DFT results

- TiNbMo₆ [Amm2, No. 38], neutral Ti-on-Nb antisite (TiNb), 32-atom supercell, elemental reference states: HSE06 (remark: doubtful: it includes the strain energy of another functional's geometry) formation energy E_f 0.20 eV
- In₇As₅Sb₂ [Cm, No. 8], neutral vacancy on the Sb sublattice (VSb) (site 1 of 2), 42 atoms/cell: r²SCAN calculated highest occupied to lowest unoccupied eigenvalue gap 0.000 eV
- (100) La₂Ni₂Ga surface [Cmmm, No. 65], film thickness 3.9 Å: r²SCAN DOS within ~0.2 eV of E_F 0.718 states/eV per atom
- W₅Mo₃ [R32, No. 155], neutral interstitial N (Nᵢ), 32 atoms/cell: HSE06 DOS within ~0.4 eV of E_F 0.387 states/eV per atom
- (100) CdZn₂SSe₂ surface [I4̄m2, No. 119], film thickness 6.0 Å: LDA (remark: doubtful: it includes the strain energy of another functional's geometry) surface energy σ 0.62 J m-2
- Zr₆CI₁₂ [R3̄, No. 148], neutral vacancy on the I sublattice (VI) (2-fold site), 38-atom supercell, elemental reference states: HSE06 formation energy E_f 2.88 eV
- ZrNbSe₂Te₂ [P2/m, No. 10], neutral vacancy on the Se sublattice (VSe), 24 atoms/cell: r2SCAN+D3(BJ) average outward breathing displacement of the defect's nearest neighbours 0.433 Å, maximum host-atom displacement 0.482 Å
- Ba2PoMnO6 [Fm-3m], (110) surface, 11.6 Å film: vdW-DF-C09 (remark: not the ground state) largest local magnetic moment (spin contribution) 2.695 μ_B
- Sn₅Ge₂Si₉ [P1, No. 1]: HSE06 calculated highest occupied to lowest unoccupied eigenvalue gap 0.114 eV
- GeO₂ [I4̄, No. 82], Al substituting for Ge (AlGe), site fraction 1/12: rMS-RPBEl net magnetic moment of the simulation cell (spin only) 1 μ_B, largest local magnetic moment (spin contribution) 0.395 μ_B
- LiMn3S4F2 [P-3m1], Se substituting for S (3-fold site), 1 in 12: PBEsol DOS within ~0.4 eV of E_F 0.316 states/eV per atom, spin polarization near the Fermi level 64.03 %, net magnetic moment of the simulation cell (spin only) 35.92 μ_B, largest local magnetic moment (spin contribution) 4.519 μ_B
- Sn₃S₄Se₂ [C2/m, No. 12]: LDA lowest ω_opt(Γ) (< 0 if imaginary) 58.27 cm⁻¹
- (001) Rh₂ZnIn₅ surface [P4₂/m, No. 84], film thickness 7.1 Å: r²SCAN ⟨d_NN⟩ 2.617 Å, slab thickness d between the centres of the outermost atoms 6.826 Å, shortest interatomic distance d_min 2.570 Å
- TiW₆ [R3̄m, No. 166], Sc substituting for Ti (ScTi), site fraction 1/4: r²SCAN substitution energy 1.19 eV
- Mo₃Cu₄Al₄ [Cm, No. 8]: SG4 DOS within ~0.4 eV of E_F 0.526 states/eV per atom
- BaSrO₄ [Cmmm, No. 65]: PBEsol average volume per atom 14.9 A^3/atom
- ZrCu₂In, (110)-oriented film, roughly 9 Å in thickness, outermost Cu sites occupied by Co: PBEsol (remark: doubtful) largest local magnetic moment (spin contribution) 0.146 μ_B
- Zr4NbPd3 [P4/mmm], (110) surface, 9.6 Å film: r2SCAN+D3(BJ) surface energy σ 2.01 J m-2
- BaIn₂Te₄ [P4/nbm, No. 125]: PBEsol elastic stiffness constant C13 13.11 GPa, elastic stiffness constant C33 53.55 GPa, elastic stiffness constant C44 12.18 GPa, Poisson's ratio from the Hill-averaged bulk and shear moduli 0.261, polycrystalline longitudinal sound velocity 2.640 km s⁻¹, speed of sound (shear waves, polycrystal) 1.502 km s⁻¹
- Co₂NiAl [P4/mmm, No. 123]: LDA DOS within ~0.4 eV of E_F 1.294 states/eV per atom, spin polarization near the Fermi level -51.65 %, largest local magnetic moment (spin contribution) 1.193 μ_B
- BaMgBiF [P4/nmm, No. 129]: PET-MAD-S 1.6 (machine-learned potential) average volume per atom 27.0 A^3/atom
- (100) Rh₃Ni surface [I4/mmm, No. 139], film thickness 7.4 Å: optPBE-vdW total magnetic moment per atom 0.00 Bohr magnetons per atom
- LuVO4 [C2/c], Bi substituting for V, 1 in 4: OFR2 (remark: doubtful: it includes the strain energy of another functional's geometry) substitution energy 6.62 eV
- YAgZrS4 [Imma], Cl substituting for S (next to 1 Ag, 2 Y and 1 Zr), 1 in 16: AM05 (remark: doubtful: it includes the strain energy of another functional's geometry) substitution energy -0.58 eV